According to r2SCAN+rVV10, GaSb(110) on Xe(110) has a work of separation (WoS) of 0.191 J m-2, a shortest interatomic distance across the interface of 3.70 Å and an interface dipole barrier of 0.391 eV.
According to r2SCAN+rVV10, CoPt(001) on ZrIr3(100) has a work of separation (WoS) of 6.24 J m-2, a shortest interatomic distance across the interface of 2.56 Å and an interfacial contact potential of -0.804 eV.
At the HSE06 + SOC level, Al0.125Ga0.875As/In0.0625Al0.3125Ga0.625As0.75P0.25 on In0.125Al0.875As(001) shows a conduction band offset (In0.0625Al0.3125Ga0.625As0.75P0.25 relative to Al0.125Ga0.875As) of 0.258 eV, a valence band offset (Al0.125Ga0.875As relative to In0.0625Al0.3125Ga0.625As0.75P0.25) of 0.180 eV, a calculated bandgap of Al0.125Ga0.875As of 1.28 eV and a calculated bandgap of In0.0625Al0.3125Ga0.625As0.75P0.25 of 1.72 eV.
At the r2SCAN+rVV10 level, AlTaO4(001) on MgF2(101) shows a work of separation (WoS) of 2.07 J m-2, a shortest interatomic distance across the interface of 1.89 Å and an interface dipole barrier of 0.860 eV.
At the r2SCAN+rVV10 level, V5Si3(100) on body-centered cubic W(100), coincidence cell 3 shows a work of separation (WoS) of 7.25 J m-2, a shortest interatomic distance across the interface of 2.56 Å and an interfacial contact potential of -0.614 eV.
According to r2SCAN+rVV10, BaMg2P2(0001) on MoSe2(0001) has a work of separation (WoS) of 0.433 J m-2, a shortest interatomic distance across the interface of 2.92 Å and an interface dipole barrier of -0.291 eV.
At the r2SCAN+rVV10 level, TaB2(10-11) on PdSe2(001) (remark: this method failed a lab check: work of separation) shows a work of separation (WoS) of 0.947 J m-2.
According to r2SCAN+rVV10, Pd2Si(10-10) on Cu(111), coincidence cell 3 has a work of separation (WoS) of 3.00 J m-2, a shortest interatomic distance across the interface of 2.33 Å and an interfacial contact potential of -0.204 eV.
According to DFT-r2SCAN, orthorhombic La2ZrO5 (space group Pnma, no. 62) has a r2SCAN work of adhesion to Pd(001) of 0.85 J m-2.
According to r2SCAN+rVV10 with HSE06 band edges, P212121 Ag2SiO3(001) on Fm-3m Li3Sb(100) has a valence band offset (Ag2SiO3 relative to Li3Sb) of -1.67 eV and a conduction band offset (Ag2SiO3 relative to Li3Sb) of -0.680 eV.
At the r2SCAN+rVV10 level, LaMg(100) on RbCaF3(100) (remark: this method failed a lab check: work of separation) shows a work of separation (WoS) of 0.583 J m-2.
According to r2SCAN+rVV10, CuAu3(100) on BaSiO3(001) has a shortest interatomic distance across the interface of 1.94 Å and an interface dipole barrier of 1.94 eV.